Calculated properties

| crystal | space group | case | method | remark | result |
|---|---|---|---|---|---|
| tetragonal Ga2Rh3V | #123 | cadmium dopant on a gallium site, 1 out of 8 | r2SCAN | - | density of states within about 0.4 eV of the Fermi level 0.593 states/eV per atom |
| monoclinic AgPtO2 | #10 | - | HSE06 | - | calculated band gap 1.66 eV |
| tetragonal MgCa2Ba | #123 | - | PBEsol | - | elastic Debye temperature 189.9 K |
| InGa5Te3Se3 | Cm | sheet, 1 layer | HSE06+D3 | - | calculated smallest direct gap 2.390 eV |
| (100) tetragonal InAu2Pd surface | #119 | 10.3 Å thin film | WC | doubtful: it includes the strain energy of another functional's geometry | surface energy 1.18 J/m² |
| (010) monoclinic ordered Ga0.8Al0.2As0.2Sb0.8 surface | #8 | 4.3 Å thin film | LDA | - | electron affinity 3.84 eV |
| Cd2SSe | R3m | neutral Cd vacancy (site 4 of 8), 48-atom cell, from the pure elements | r2SCAN | - | defect formation energy 3.94 eV |
| tetragonal dimanganese boride (Mn2B) | #140 | - | r2SCAN-L | - | density of states within about 0.4 eV of the Fermi level 0.989 states/eV per atom |
| orthorhombic CoFe3B2 | #42 | - | PBEsol | - | volume 8.6 Å³ per atom |
| TiMo2VS8 | P3m1 | Ta substituting for Mo (site 1 of 2), 1 in 6 | MACE-MPA-0 (machine-learned potential) | doubtful: it includes the strain energy of another functional's geometry | substitution energy -0.53 eV |
| Ta3Sn | Pm-3n | V substituting for Sn, 1 in 8 | r2SCAN | - | lattice constant a 5.278 Å; mean distance from the doped site to its 12 nearest neighbours 2.877 Å; change in volume per atom -0.899 % |
| hexagonal Al6Ag4Ca | #187 | copper dopant on a silver site (9-fold site), 1 out of 12 | r2SCAN | - | substitution energy -0.71 eV |
| (0001) rhombohedral MoV4 surface | #166 | 8.7 Å thin film | HSE06 | doubtful: it includes the strain energy of another functional's geometry | surface energy 3.09 J/m² |
| MgLa2SiO6 | R-3 | Ga substituting for Mg, 1 in 7 | HSE06 | doubtful: it includes the strain energy of another functional's geometry | substitution energy 5.24 eV |
| GeSeTe | C2/m | sheet, 1 layer | r2SCAN+D3(BJ)+SOC | - | work function 4.78 eV |
| fcc Ir | Fm-3m | Re substituting for Ir, 1.85% Re | MS-PBEl | - | density of states within about 0.4 eV of the Fermi level 0.849 states/eV per atom |
| monoclinic Ti5Te8 | #12 | neutral titanium vacancy (8-fold site), 26 atoms per supercell | r2SCAN | - | mean outward shift of the defect site's first shell of neighbours 0.001 Å; largest shift of a host atom 0.124 Å |
| Li2SrAsH | Cmcm | (100) surface, 4.2 Å film | r2SCAN+SOC | doubtful: it includes the strain energy of another functional's geometry | surface energy 0.70 J/m² |
| monoclinic At2Br | #5 | two-dimensional crystal, 4-layer | rev-vdW-DF2 | - | ionization potential 6.05 eV |
| orthorhombic GaZn5Mn2 | #55 | neutral zinc vacancy (site 3 of 3), 32-atom supercell, referenced to the pure elements | r2SCAN | - | defect formation energy 1.13 eV |
| tetragonal Ag2SrGeSi | #107 | - | PET-OMat-S (machine-learned potential) | - | lowest optical phonon at the zone centre (negative if imaginary) 78.87 cm⁻¹ |
| Pb7GaSn | P312 | - | OFR2 | doubtful | energy of mixing from Pb7Sn2 and Pb7Ga2 in the P-31m structure -9.303 meV/atom |
| (100) orthorhombic ordered InP0.25As0.75 surface | #31 | 6.4 Å thin film | PBEsol+D3 | doubtful: it includes the strain energy of another functional's geometry | surface energy 0.77 J/m² |
| cubic aluminium fluoride | - | neutral helium interstitial, 64-atom host supercell, Al-rich regime | HSE06 | doubtful: it includes the strain energy of another functional's geometry | defect formation energy 0.23 eV |
| orthorhombic GST124 (GeSb2Te4) | #55 | neutral antimony-on-germanium antisite, 28-atom supercell, referenced to the pure elements | SCAN | doubtful: it includes the strain energy of another functional's geometry | defect formation energy 0.20 eV |
| MgTiTa2O8 | C2 | - | PBEsol+DMFT | - | largest lasting moment of a d shell in the paramagnet 0.034 μB; largest instantaneous moment of a d shell 1.175 μB |
| Ti4C3Sb | C2/m | - | PBEsol | - | volume 12.3 Å³ per atom |
| (110) cubic SnCuPdSc surface | #216 | 6.8 Å thin film | r2SCAN | - | surface energy 1.26 J/m² |
| hexagonal vanadium digermanide (VGe2) | #180 | - | r2SCAN+rVV10 | - | density of states within about 0.4 eV of the Fermi level 0.489 states/eV per atom |
| monoclinic La3NPSb | #11 | cerium dopant on a lanthanum site (16-fold site), 1 out of 12 | PBEsol | - | lattice constant a 8.845 Å; lattice constant b 4.280 Å; lattice constant c 9.398 Å; mean distance from the doped site to its nearest neighbour 2.052 Å; change in volume per atom -1.174 % |
| 2H-CuAlO2 | P63/mmc | Pd substituting for Cu, 1 in 8 | vdW-DF-cx+U+SOC | - | calculated widest gap near the Fermi level 1.302 eV; calculated gap between filled and empty levels 0.107 eV |
| Gd2ZrO5 | Cmcm | (001) surface, 16.3 Å film | PBEsol | - | ionization potential 3.89 eV |